DFT (PBE) gives rhombohedral FeNiSi₂O₆ (R3̄) an a-axis lattice constant of 5.045 angstrom, a c lattice constant of 14.79 angstrom, a volumetric mass density of 4.074 g/cc, a mean nearest-neighbour distance of 1.704 angstrom, a shortest Ni–X distance (X in the first shell) of 2.116 angstrom and a longest center-to-vertex distance in the Ni coordination polyhedron of 2.116 angstrom. LDA (VWN) predicts that trigonal strontium manganese arsenide SrMn₂As₂ (P3̄m1) (remark: not the ground state) has a magnetic moment per atom of 0.89 μ_B/atom. DFT (PBE) predicts that Tl4Ga4Se6TeS (Amm2) has a mean atomic volume of 27.9 A^3/atom. DFT (PBEsol) predicts that monoclinic hafnium titanium tantalum silicide HfTi₂TaSi₈ (Pm) has a density of states N(E) averaged over approximately E_F ± 0.4 eV of 0.370 states/eV per atom. DFT-LDA predicts that Au2PdSn (P-6m2) has a formation energy from the elements of 0.00 eV per atom. DFT (PBEsol) gives cubic Mo-Cd compound MoCd₃ (Pm3̄m) a density of states N(E) averaged over approximately E_F ± 0.2 eV of 0.567 states/eV per atom, an average electron speed at the Fermi level of 2.745 10⁵ m/s, a Hill-averaged shear modulus G_H of 52.85 GPa, an E_VRH of 138.9 GPa, a stiffness matrix element C11 of 165.0 GPa and a stiffness matrix element C12 of 104.6 GPa. DFT (PBEsol) predicts that trigonal hafnium niobium nitride HfNb₂N₃ (P3̄m1) has a density of states N(E) averaged over approximately E_F ± 0.2 eV of 0.407 states/eV per atom. DFT (PBEsol) gives Ru2GeSi (P4/mmm) (-1% biaxial strain in the (110) plane) a mean atomic volume of 12.8 A^3/atom. DFT (PBEsol) predicts that tetragonal PbFI (P4/nmm) (remark: without LO-TO splitting) has an ω_max(Γ) of 267 cm^-1. r2SCAN meta-GGA predicts that orthorhombic hafnium niobium oxide HfNb₃O₈ (Pmmm) has a mean atomic volume of 12.0 A^3/atom. DFT (PBEsol) gives orthorhombic Ag-Cu-Al compound AgCuAl₂ (Pmm2) a density of states N(E) averaged over approximately E_F ± 0.2 eV of 0.243 states/eV per atom, an average electron speed at the Fermi level of 8.413 10⁵ m/s and a direction-averaged ρλ of 13.43 10⁻¹⁶ Ω m². DFT (PBEsol) gives rhombohedral copper iron manganese oxide CuFeMn₂O₆ (R3) a formation energy from the elements of -1.44 eV per atom.